Computed values

PdPtGeSi (#6); PBE (remark: doubtful: it includes the strain energy of another functional's geometry); energy of mixing from Pt2GeSi and Pd2GeSi in the Pmc21 structure -11.53 meV/atom